First-principles data

diamond-cubic Ge in Fd-3m, Al on Ge's site next to Ga on Ge's site | HSE06 | μ_spin(q = 0) 0 Bohr magnetons
TcCa2K3O6 in No. 12 | r²SCAN shifted to the HSE06 gap | refractive index at a wavelength of 589 nm 1.28 | linear absorption coefficient (direct transitions, 589 nm) 9.2 per μm
tetragonal Bi2OS2(001) on top of tetragonal BaSrTi2O6(110) [perovskite (100)] | r²SCAN+rVV10 with HSE06 band edges | valence band offset of Bi2OS2 with respect to BaSrTi2O6 1.88 eV | conduction band offset of Bi2OS2 with respect to BaSrTi2O6 -0.76 eV
a-Al25Hf12.5O62.5 (at.%), Ca interstitial | HSE06 (remark: this method failed its lab check; a learned potential made the glass; the carrier often lies away from the defect) | standard deviation of the thermodynamic transition level ε(+2/0) with respect to the VBM, over sites 0.16 eV
AgCaBa4 in No. 123 | r2SCAN | n(Ba 5p) per atom summed over filled states 6.0 | E_F-referenced center of mass of the occupied Ba 5p partial DOS -14.62 eV | n(Ag 4d) per atom summed over filled states 9.9 | E_F-referenced center of mass of the occupied Ag 4d partial DOS -4.82 eV
BiY7P5 in No. 63 | r²SCAN+rVV10 | zz component of the Bi electric-field-gradient tensor in its principal axis system -27.7 ×10²¹ V/m² | asymmetry parameter η of the Bi EFG tensor 0.53 | absolute value of eQV_zz/h at the bismuth nucleus 283 MHz | highest NQR transition frequency for Bi 46.1 MHz
Au4Pd8La in No. 139, Mössbauer hyperfine parameters of 197Au | r2SCAN | Mössbauer quadrupole splitting of gold 1.39 mm/s | zz component of the Au electric-field-gradient tensor in its principal axis system 12.1 ×10²¹ V/m² | asymmetry parameter η of the Au EFG tensor 0.71
Sr2BiV3O11 in P-1, V on Bi's site | r²SCAN with HSE06 band edges (remark: further charges may be stable) | zero-phonon transition energy for hole capture by the q = 0 defect 2.17 eV | reorganization energy for hole capture by the q = 0 defect 0.79 eV | average phonon energy ⟨ħω⟩ for hole trapping at a defect of charge 0 85 meV | Huang–Rhys factor S (lower bound, hole capture, q = 0) 9.3 | classical barrier for nonradiative hole capture in charge state 0 0.60 eV | peak photon energy emitted if hole capture by the 0 charge state is radiative 1.38 eV
KAuP2 in C2/c | r2SCAN | zz component of the Au electric-field-gradient tensor in its principal axis system -72.9 ×10²¹ V/m² | asymmetry parameter η of the Au EFG tensor 0.01
Mn3Cr4CmO12 in No. 204, at T = 600 K | r²SCAN+U | phonon thermal conductivity κ_ph in grains of size 100 nm 2.4 W m⁻¹ K⁻¹ | mode-heat-capacity-weighted average anharmonic linewidth as a percentage of frequency 4.3
V2FePt2 in C2/m | r²SCAN with spin–orbit coupling | magnetic anisotropy constant K 2.42 MJ/m³ | magnetocrystalline anisotropy energy 0.35 meV per magnetic atom
MnLi3NaN3 in No. 148 | r²SCAN with spin–orbit coupling | magnetic anisotropy constant K 0.0095 MJ/m³ | magnetocrystalline anisotropy energy 0.0051 meV per magnetic atom
FeOCl-type TiNI, Te replacing I, Δμ from equilibrium with the host's decomposition products | r²SCAN+rVV10 with HSE06 band edges | ΔE_f(q = +3) with the Fermi energy at the VBM 1.00 eV
Mn3As in No. 139 | r2SCAN | volume per atom 14.0 Å3/atom
Y2NiGe2 in C2/m | r2SCAN | T_Curie 143 K | magnon band width 301 meV
Ga4Ag2Ba3 in No. 12 | r2SCAN | zz component of the Ag electric-field-gradient tensor in its principal axis system 8.73 ×10²¹ V/m² | asymmetry parameter η of the Ag EFG tensor 0.37
Bi2Ca2Sr2S in No. 139 | HSE06 with spin–orbit coupling | Seebeck coefficient S of the undoped material at 900 K -65 μV/K
Zr2N2Se in No. 194, holes | HSE06 with spin–orbit coupling | Seebeck coefficient (1e+18 cm⁻³ doping, 900 K) 617 μV/K | Seebeck coefficient (1e+19 cm⁻³ doping, 900 K) 429 μV/K | Seebeck coefficient (1e+20 cm⁻³ doping, 900 K) 241 μV/K | Seebeck coefficient (1e+21 cm⁻³ doping, 900 K) 100 μV/K
UCu2Ba2S5 in No. 12 | r²SCAN and HSE06 | low-frequency dielectric constant 13.4
IrSb2 in No. 58, Mössbauer hyperfine parameters of 193Ir | r2SCAN | Mössbauer quadrupole splitting of iridium 3.90 mm/s | zz component of the Ir electric-field-gradient tensor in its principal axis system 24.9 ×10²¹ V/m² | asymmetry parameter η of the Ir EFG tensor 0.31
Al3IrRh2Zr3 in No. 189, Mössbauer hyperfine parameters of 193Ir | r2SCAN | Mössbauer quadrupole splitting of iridium 3.24 mm/s | zz component of the Ir electric-field-gradient tensor in its principal axis system 21.0 ×10²¹ V/m² | asymmetry parameter η of the Ir EFG tensor 0.00
NiFe2Mo in No. 123 | r²SCAN with spin–orbit coupling | orbital moment per Mo atom (M ∥ c) 0.010 Bohr magnetons | orbital moment per Fe atom (M ∥ c) 0.044 Bohr magnetons | orbital moment per Ni atom (M ∥ c) 0.036 Bohr magnetons | orbital moment of Mo for a-axis magnetisation 0.002 Bohr magnetons
SnIn2Au4Sb in No. 69 | r2SCAN | C55 5.1 GPa
CoY2Ca in No. 123 | r²SCAN with spin–orbit coupling | magnetic anisotropy constant K -0.041 MJ/m³ | magnetocrystalline anisotropy energy -0.029 meV per magnetic atom